DFT results

compound	symmetry	case	method	average volume per atom [A^3/atom]
sodium hexafluoroiridate(IV)	#162	-0.5% (0001) biaxial strain	PBEsol	13.4
AlGa2N3	#36	-	PET-OMAD-S (machine-learned potential)	11.1